First-principles data

formula, space group, case, functional, remark, E_surf [J/m²], experiment
tetragonal Pb2SSe(100), "P4/nmm, no. 129", 13.0 Å film, PET-OMat-S (machine-learned potential), -, 0.25, -
TiNbMo5, Fmm2, "(100) surface, 7.9 Å film", r2SCAN, -, 3.11, -
orthorhombic Zr2TiGeO8(010), "Imm2, no. 44", 9.9 Å film, rigid-ion Morse (force field), -, 1.79, -
trigonal TaNi2P2(10-11), "P-3m1, no. 164", 13.8 Å film, PBEsol, -, 1.23, -
tetragonal ScNiAlN(100), "P4/nmm, no. 129", 5.0 Å film, PET-OMat-S (machine-learned potential), -, 1.51, -
tetragonal V2Pd3(110), "I4/mmm, no. 139", 3.8 Å film, PBEsol, -, 2.34, -
tetragonal NbSn2(100), "I4/mmm, no. 139", 5.4 Å film, AM05, doubtful: it includes the strain energy of another functional's geometry, 1.43, -
rhombohedral vanadium sesquisulfide(10-11), "R-3c, no. 167", 7.0 Å film, MACE-MPA-0 (machine-learned potential), -, 0.87, -
orthorhombic Ba2ZnAl2(010), "Immm, no. 71", 6.8 Å film, vdW-DF, doubtful: it includes the strain energy of another functional's geometry, 0.79, -
tetragonal MgSc3Ir2(110), "P4/mmm, no. 123", 6.6 Å film, r2SCAN, -, 1.46, -
monoclinic TaW5(110), "C2/m, no. 12", 6.0 Å film, PET-OMat-S (machine-learned potential), -, 3.50, -
cubic KNa2P(110), "Fm-3m, no. 225", 10.1 Å film, vdW-DF-cx, doubtful: it includes the strain energy of another functional's geometry, 0.47, -
SrCu2Sn, R-3m, "(11-20) surface, 6.7 Å film", PBEsol, -, 0.96, -
cubic VWMoRu(110), "F-43m, no. 216", 6.5 Å film, HSE06, doubtful: it includes the strain energy of another functional's geometry, 3.11, -
orthorhombic GaAlBAs3(100), "Imm2, no. 44", 9.4 Å film, HISS, doubtful: it includes the strain energy of another functional's geometry, 0.80, -
RbGaP, C2/m, "(010) surface, 4.0 Å film", PBEsol, -, 0.38, -
hexagonal HfZr2(10-10), "P6/mmm, no. 191", 8.6 Å film, LDA (VWN), doubtful: it includes the strain energy of another functional's geometry, 2.24, -
monoclinic NbRh(001), "P21/m, no. 11", 9.7 Å film, GAM, doubtful: it includes the strain energy of another functional's geometry, 2.50, -
theta-aluminium oxide(100), -, 5.7 Å film, r2SCAN, -, 0.76, Al2O3 (phase not stated): mean surface energy = 0.905 J/m² (face)
LiBa2AgP2, P-6m2, "(11-20) surface, 11.1 Å film", PBEsol, -, 0.83, -
K2CaSn2S4, C2/m, "(010) surface, 6.0 Å film", r²SCAN+rVV10, -, 0.48, -
hexagonal MgAu2Ga(10-10), "P63/mmc, no. 194", 11.4 Å film, PBEsol, -, 1.37, -
orthorhombic NbW4Mo2(100), "Fmm2, no. 42", 7.9 Å film, PBEsol, -, 3.88, -
Y3Co2Zn, P4/mmm, "(110) surface, 9.4 Å film", PBEsol, -, 1.27, -